Calculated properties

WRu3Al2 [P4/mmm], +2% biaxial strain in the (100) plane / GGA-PBEsol / lowest zone-centre optic mode frequency (negative when imaginary) 105.2 cm⁻¹
SrRu2Si2 [I4/mmm] / HISS / DOS within ~0.4 eV of E_F 0.159 states/eV per atom
Rb2PdF6 [P-3m1] / GGA-PBEsol (remark: doubtful) / hole conductivity effective mass (directional harmonic mean) 5.701 mₑ
SnC2N2Te2 [P-1] / rVV10 / volume 24.6 Å³/atom
In3BP3As [Amm2] / GFN1-xTB (tight binding) / volume 22.9 Å³/atom
ordered Hg0.25Zn0.75S [Cm], under 2 GPa pressure / Stillinger-Weber (force field) (remark: without LO-TO splitting) / highest optical phonon frequency at Γ 473 cm⁻¹
NaAu3SnTe4 [P-43m] / MS1 (remark: doubtful) / DOS within ~0.2 eV of E_F 0.486 states/eV per atom
VSnO4 [I41md] / MACE-MPA-0 (machine-learned potential) / θ_D from the mean sound velocity 582.2 K
KTaO3 [Pm-3m], -1.5% biaxial strain in the (110) plane / r²SCAN (remark: without LO-TO splitting) / highest optical phonon frequency at Γ 589 cm⁻¹ [observed: unstrained KTaO3 (cubic perovskite, Pm-3m): highest zone-centre phonon = 838 cm⁻¹ (232 K, infrared reflectance)]
Hf3Au2 [I4/mmm] / PET-OMAD-S (machine-learned potential) / ΔH_f -0.42 eV atom⁻¹
Cs2SnBrCl3I2 [Fmm2], +3% biaxial strain in (100), no Poisson relaxation / r²SCAN / nearest-neighbor distance averaged over all atoms 2.905 Å / minimum distance from Cs to its nearest neighbors 3.939 Å / maximum first-shell Cs–neighbour separation r_max 4.154 Å
CrAl3 [I4/mmm] / PBEsol+SOC / net magnetization 0.00 μ_B/atom
CsRb2BiF6 [R3], under biaxial strain of -1% in the (0001) plane / GGA-PBEsol / lowest zone-centre optic mode frequency (negative when imaginary) 60.39 cm⁻¹ / mean high-frequency relative permittivity 2.276 / long-wavelength index of refraction (isotropic average) 1.509 / birefringence (n_e − n_o) -0.013
Pd5Al3 [Cmmm] / GGA-PBEsol / ΔH_f -0.86 eV atom⁻¹
B3 beryllium sulphide, under biaxial strain of +3% in the (001) plane / GGA-PBEsol (remark: without LO-TO splitting) / highest optical phonon frequency at Γ 551 cm⁻¹
ScPtAg2 [P4/mmm], under 10 GPa pressure / r²SCAN (remark: without LO-TO splitting) / highest optical phonon frequency at Γ 233 cm⁻¹